C1 Nb2 (P-3m1), substitutional Cd on the Nb site, sublattice concentration 1/18 / PET-OMAD-S (machine-learned potential) / substitution energy 2.76 eV
Pt3Cu2Al10 (C2/m), neutral Al interstitial, 45-atom cell / HSE06 hybrid DFT / DOS within ~0.4 eV of E_F 0.286 states/eV per atom
O6 Sr2 Te1 Zn1 (C2/m), substitutional Ag on the Zn site, sublattice concentration 1/4 / HSE06 hybrid DFT / calculated energy gap between occupied and unoccupied states 1.789 eV / total spin moment m_s of the cell 1 Bohr magnetons / largest local magnetic moment (spin contribution) 0.551 Bohr magnetons
Gd3 In1 O6 (Cmc2_1), neutral interstitial Gd, cell size N_atoms = 40 / SCAN+rVV10 / total spin moment m_s of the cell 90.03 Bohr magnetons / largest local magnetic moment (spin contribution) 6.833 Bohr magnetons
Ga2 Hf6 Ru1 (P-62m), substitutional Ge on the Ga site, sublattice concentration 1/6 / PET-OMAD-S (machine-learned potential) / substitution energy -0.63 eV
(100)-oriented Cu5 Ge1 surface (Cmmm), 7.3-Å-thick slab / HISS / WF 4.61 eV
SrCaPt8B2 (P6/mmm), C substituting for B, 16.7% C / HSE06 hybrid DFT / DOS within ~0.4 eV of E_F 0.349 states/eV per atom
(100)-oriented Ga1 Se2 Tl1 surface (I4/mcm), 8.0-Å-thick slab / GGA-PBEsol / E_surf 0.19 J/m²
(001)-oriented Ca2 Sr1 Te3 surface (Immm), 6.8-Å-thick slab / HSE06+BSE / ground-state direct-exciton binding energy 0.676 eV / lowest dipole-allowed exciton energy 0.818 eV
(100)-oriented Ag1 Au1 Ba1 Mg2 surface (I4mm), 6.7-Å-thick slab / DFT-LDA / WF 2.76 eV
N2 Sc3 Sn1 (P6_3/mmc), substitutional C on the N site, sublattice concentration 1/12 / DFT-LDA (remark: doubtful: it includes the strain energy of another functional's geometry) / substitution energy 3.44 eV
AuAg4 (R-3m), (10-11) surface, 7.4 Å film / GGA-PBEsol / DOS within ~0.2 eV of E_F 0.276 states/eV per atom
Ag4 Al1 Sc5 (P4/mmm) / r2SCAN+D3(BJ) / calculated E_gap 0.00 eV
Li3Ba2TaN4 (C2/c) / PET-OMAD-S (machine-learned potential) / heat of formation -0.94 eV per atom
fergusonite YNbO4 (C2/c), substitutional Pb on the Y site, sublattice concentration 1/4 / DFT-LDA / calculated largest energy gap near the Fermi level 2.264 eV / calculated energy gap between occupied and unoccupied states 0.000 eV [expt.: undoped YNbO4 (C2/c): optical gap 4.3 eV (luminescence excitation spectrum)]
(100)-oriented Au3 Ni4 surface (I4/mmm), 6.9-Å-thick slab / GGA-PBEsol / nearest-neighbor distance averaged over all atoms 2.463 angstrom / distance between the top and bottom atomic planes of the slab 5.629 angstrom / minimum nearest-neighbour distance 2.291 angstrom
Cr2 Nb1 Se6 (C2/m), 2D sheet, 2 monolayers / rVV10 / DOS within ~0.2 eV of E_F 0.431 states/eV per atom / spin polarization ratio near the Fermi energy 59.37 % / largest local magnetic moment (spin contribution) 2.567 Bohr magnetons
Nb3S4 (P63/m) / DFT-LDA / DOS within ~0.4 eV of E_F 0.444 states/eV per atom
Ca2 Cu3 Ga4 Zn1 (P-4m2) / optB88-vdW / DOS within ~0.4 eV of E_F 0.409 states/eV per atom
S2 Se2 Sn1 Zr1 (C2/m), 2D sheet, 3 monolayers / HSE06+D3 / valence band maximum below the vacuum level 6.69 eV
MoRh6Sn (P4/mmm), Ge substituting for Sn, 1 in 4 / r2SCAN+SOC (remark: doubtful: it includes the strain energy of another functional's geometry) / substitution energy 0.23 eV
(110)-oriented Fe1 Hf1 Ir1 Ti1 surface (F-43m), 4.4-Å-thick slab / r2SCAN meta-GGA (remark: doubtful) / magnetic moment 0.19 Bohr magnetons per atom
ordered SnS0.5Se0.5 (R3m), substitutional In on the Sn site (next to 3 S), sublattice concentration 1/14 / MS1 (remark: doubtful: it includes the strain energy of another functional's geometry) / substitution energy -0.06 eV
V4Mo3 (R-3m), Ti substituting for V (site 1 of 2), 1 in 16 / r2SCAN meta-GGA / substitution energy 0.29 eV
Ag3 Hf3 Hg2 Mg1 Ti3 (Cmm2) / GGA-PBEsol / density 10.61 g/cm³ / nearest-neighbor distance averaged over all atoms 2.875 angstrom / lattice parameter a 4.293 angstrom / b-axis lattice constant 12.95 angstrom / c lattice constant 8.041 angstrom / mean interatomic distance between magnesium and its 12 nearest neighbouring atoms 2.969 angstrom
MgLu2TiO6 (P21/c), (010) surface, 8.3 Å film / HSE06 hybrid DFT / valence band maximum below the vacuum level 6.95 eV
RuCo2Al (Fm-3m) / DFT-LDA (remark: doubtful: it includes the strain energy of another functional's geometry) / heat of formation -0.10 eV per atom
(110)-oriented Al2 Ga1 P3 surface (C222_1), 10.4-Å-thick slab / r2SCAN meta-GGA / valence band maximum below the vacuum level 5.75 eV
Ag1 Au7 In6 Sn2 (Pmm2) / r2SCAN+SOC / DOS within ~0.4 eV of E_F 0.315 states/eV per atom
Au1 Ba2 Cl1 O2 (R-3m), substitutional Se on the Cl site, sublattice concentration 1/7 / r2SCAN meta-GGA / substitution energy 2.92 eV
Cu2 La5 Pd1 (Fmmm) / r2SCAN meta-GGA / DOS within ~0.4 eV of E_F 1.145 states/eV per atom
ZrRuI6 (P31m), Ti substituting for Zr, 1 in 6 / rVV10 / calculated largest energy gap near the Fermi level 0.721 eV / calculated energy gap between occupied and unoccupied states 0.721 eV